First-principles data

When neutral interstitial Sc in ScPdSi in No. 157 (calculated in a cell of 27 atoms) is calculated with HSE06, the near-Fermi-level density of states (DOS, window half-width ≈ 0.4 eV) is 0.305 states/eV per atom. When the (0 1 0) surface of InHBr in No. 12 (d_slab = 13.1 Å) is calculated with PBEsol, the calculated smallest direct gap is 2.196 eV. We ran HSE06 on I substituting for Cl in a sheet of HfS2Cl2 (1 in every 12 substituted) and found that its calculated maximum gap around the Fermi energy is 2.774 eV and its calculated energy of the lowest unoccupied state relative to the highest occupied state is 2.774 eV. We ran LDA on neutral interstitial As in In2Al3PAs4 in No. 1 (calculated in a cell of 30 atoms) and found that its calculated energy of the lowest unoccupied state relative to the highest occupied state is 0.000 eV. When Fe substituting for Mn in K6MnTe4 in P63mc (1 in 4) is calculated with LDA, the M_tot per cell is 19 μ_B and the max. atomic spin moment ms is 4.048 μ_B. When W substituting for vanadium (next to 3 Ge and 7 Si) in V2Mo2Ge3Si5 in No. 38 (1 in every 6 substituted) is calculated with r2SCAN, the unit cell dimension a is 9.110 angstrom, the b-axis lattice constant is 4.558 angstrom, the c is 7.927 angstrom, the mean dopant–neighbour distance over the 10 closest atoms is 2.643 angstrom and the relative change in volume per atom is 0.440 %. We ran r2SCAN+rVV10 on the (0 0 1) surface of ZrCoGe in No. 62 (d_slab = 10.7 Å) and found that its workfunction is 3.52 eV. When Au2CuAg3In8 in No. 1 is calculated with PBEsol, the V/N is 21.3 Å³ per atom.